When Pt2Ge(10-10) [P-62m]/Cu(110) [Fm-3m] is calculated with r2SCAN+rVV10, the work of separation is 3.18 J/m², the shortest distance across is 2.28 Å and the contact potential is 0.542 eV.
We ran r2SCAN+rVV10 on SiB3(010) [Imma]/CuInS2(101) [I-42d] and found that its work of separation is 1.86 J/m², its shortest distance across is 1.93 Å and its interface dipole is -0.491 eV.
When ScS(100) [Fm-3m]/YP(100) [Fm-3m] is calculated with r2SCAN+rVV10, the work of separation is 0.742 J/m², the shortest distance across is 2.94 Å and the contact potential is -1.24 eV.
When Ru(0001) deposited on Ca-terminated CaSnO3(010) is calculated with r2SCAN+rVV10 (remark: this method failed a lab check: a work of adhesion's change between two substrates), the work of separation is 1.21 J/m², the work of adhesion (at most twice the metal's surface energy) is 1.21 J/m² and the contact angle is 129 degrees.
When LaMg(110) [Pm-3m]/MgSiAs2(110) [I-42d], coincidence cell 2 is calculated with r2SCAN+rVV10 (remark: this method failed a lab check: work of separation), the work of separation is 1.86 J/m².
We ran r2SCAN+rVV10 on I4/mcm Hf2Si(101) on F-43m AlSb(110) (remark: this method failed a lab check: work of separation) and found that its work of separation is 1.94 J/m².
When Zr(0001) [P63/mmc]/InP(111)A [F-43m], coincidence cell 3 is calculated with r2SCAN+rVV10 (remark: this method failed a lab check: work of separation), the work of separation is 2.94 J/m².
When Ag(111) [Fm-3m]/Ba5Ta4O15(0001) [P-3m1] is calculated with r2SCAN+rVV10 (remark: this method failed a lab check: work of separation), the work of separation is 0.544 J/m².
We ran r2SCAN+rVV10 on P-4m2 AlInP2(100) [zincblende (110)] on P63/mmc BN(0001) and found that its work of separation is 0.278 J/m², its shortest distance across is 3.35 Å and its interface dipole is 0.314 eV.
When Zr2Se(100) [Pnnm]/TiAl3(112) [I4/mmm] is calculated with r2SCAN+rVV10, the work of separation is 1.80 J/m², the shortest distance across is 2.51 Å and the contact potential is -0.251 eV.
We ran r2SCAN+rVV10 on SrMg(100) [Pm-3m]/MoP(10-11) [P-6m2] and found that its work of separation is 2.64 J/m², its shortest distance across is 2.49 Å and its contact potential is -1.03 eV.
We ran r2SCAN+rVV10 on NaI(110) [Fm-3m]/Si(110) [Fd-3m], coincidence cell 2 and found that its work of separation is 0.487 J/m², its shortest distance across is 2.66 Å and its interface dipole is -1.25 eV.
When PrHg(100) [Pm-3m]/SrZrO3(100) [Pm-3m] is calculated with r2SCAN+rVV10 (remark: this method failed a lab check: work of separation), the work of separation is 1.93 J/m².
We ran r2SCAN+rVV10 on MoSi2(001) [I4/mmm]/Cu2HgSiSe4(010) [Pmn21] (remark: this method failed a lab check: work of separation) and found that its work of separation is 0.972 J/m².
When Pnma LaInO3(100) on Ia-3 La2O3(110) is calculated with r2SCAN+rVV10, the work of separation is 1.23 J/m², the shortest distance across is 2.38 Å and the interface dipole is 1.25 eV.
When Ti4O5(100) [I4/m]/HfSiO4(100) [I41/amd] is calculated with r2SCAN+rVV10 (remark: this method failed a lab check: work of separation), the work of separation is 1.22 J/m².
We ran r2SCAN+rVV10 on HfS2(0001) [P-3m1]/SiC(111)B [F-43m] and found that its work of separation is 0.769 J/m², its shortest distance across is 2.21 Å and its interface dipole is 0.214 eV.
We ran r2SCAN+rVV10 on TiTe2(0001) [P-3m1]/HfIr3(111) [Pm-3m] and found that its work of separation is 1.68 J/m², its shortest distance across is 2.63 Å and its contact potential is -0.0703 eV.
When Si3Ge(112) [P-4m2] [diamond structure (110)]/Si(110) [Fd-3m] is calculated with r2SCAN+rVV10, the work of separation is 3.60 J/m², the shortest distance across is 2.35 Å and the interface dipole is -0.00185 eV.
We ran r2SCAN+rVV10 on InGaN2(100) [Pmc21] [wurtzite (11-20)]/InGa3N4(010) [Cm] [wurtzite (11-20)] and found that its work of separation is 3.96 J/m², its shortest distance across is 1.93 Å and its interface dipole is 0.635 eV.
When SiGe(110) [F-43m]/CaF2(110) [Fm-3m] is calculated with r2SCAN+rVV10, the work of separation is 0.821 J/m², the shortest distance across is 1.79 Å and the interface dipole is 3.73 eV.
When HfSiS(001) [P4/nmm]/Au(110) [Fm-3m], coincidence cell 4 is calculated with r2SCAN+rVV10, the work of separation is 0.919 J/m², the shortest distance across is 2.44 Å and the contact potential is -0.362 eV.
When Hf(0001) [P63/mmc]/MoSe2(0001) [P63/mmc] is calculated with r2SCAN+rVV10 (remark: this method failed a lab check: work of separation), the work of separation is 2.26 J/m².
When Fm-3m Ir2P(110) on Im-3m W(110) is calculated with r2SCAN+rVV10, the work of separation is 5.24 J/m², the shortest distance across is 2.59 Å and the contact potential is 0.154 eV.